Cs2FeVO5 (space group P21) was studied in DFT (r2SCAN), where its net magnetization equals 0.00 μB/atom.